First-principles data

HSEsol predicts that Ag4CuAu4 (I-42m) has a D(E) averaged from about 0.2 eV below to about 0.2 eV above E_F of 0.223 states/eV per atom.